Crystal & Space group & System & Functional & Remark & Result \\
\hline
anatase TiO2 & I41/amd & vacancy of Ti, in its lowest form at each charge & HSE06 & an unsure charge correction; not checked against measurements & change in formation energy at a hydrostatic volume change of +1.5% (charge -4, Fermi level at the valence band top) -109 meV; change in formation energy at +2% biaxial strain in the (001) plane (charge -4, Fermi level at the valence band top) -847 meV; change in formation energy at +1% strain under uniaxial stress along [100] in the most favourable orientation (charge -4, Fermi level at the valence band top) -153 meV \\
diamond cubic Si & - & Al–In defect pair (Al_Si–In_Si), most stable configuration of each charge state & HSE06 & the pair may not be bound & change in formation energy at a hydrostatic volume change of +1.5% (charge -2, Fermi level at the valence band top) -151 meV \\
α-quartz SiO2 & #154 & Mg–vacancy defect pair (Mg_Si–V_O), most stable configuration of each charge state & HSE06 & it may have changed its form; not checked against measurements & change in formation energy at a hydrostatic volume change of +1.5% (charge 0) -63 meV; change in formation energy at +1% strain under uniaxial stress along [100] in the most favourable orientation (charge 0) -65 meV \\
zinc-blende ZnS & F-43m & Ge on Zn's site, in its lowest form at each charge & HSE06 & a charge isn't stable at this strain; not checked against measurements & change in formation energy at a hydrostatic volume change of +1.5% (charge +1, Fermi level at the valence band top) -70 meV; change in formation energy at +2% biaxial strain in the (001) plane (charge +1, Fermi level at the valence band top) 13 meV; change in formation energy at -1% strain under uniaxial stress along [110] (charge +1, Fermi level at the valence band top) 59 meV; change in formation energy at +1% strain under uniaxial stress along [110] (charge +1, Fermi level at the valence band top) 2 meV \\
alpha-Ge & - & Ru at a substitutional site (Ru_Ge), most stable configuration of each charge state & HSE06 & a charge isn't stable at this strain & change in formation energy at a hydrostatic volume change of +1.5% (charge -1, Fermi level at the valence band top) 20 meV; change in formation energy at +2% biaxial strain in the (001) plane in the most favourable orientation (charge -1, Fermi level at the valence band top) -217 meV; change in formation energy at -1% strain under uniaxial stress along [110] in the most favourable orientation (charge -1, Fermi level at the valence band top) -102 meV; change in formation energy at +1% strain under uniaxial stress along [110] in the most favourable orientation (charge -1, Fermi level at the valence band top) -90 meV \\
rocksalt TiN & #225 & Mn-for-Ti substitution (Mn_Ti) & PBEsol & not checked against measurements & change in formation energy at a hydrostatic volume change of +1.5% 5 meV; change in formation energy at +2% biaxial strain in the (001) plane -24 meV; change in formation energy at -1% strain under uniaxial stress along [100] -14 meV; change in formation energy at +1% strain under uniaxial stress along [100] -5 meV \\
rhombohedral LaAlO3 & - & vacancy–vacancy defect pair (V_La–V_O), most stable configuration of each charge state & HSE06 & rough, as the host's stress is far from linear; the supercell may bias an open shell's anisotropy; a charge isn't stable at this strain; not checked against measurements & change in formation energy at a hydrostatic volume change of +1.5% (charge 0) 5 meV; change in formation energy at -1% strain under uniaxial stress along [100] in the most favourable orientation (charge 0) -16 meV \\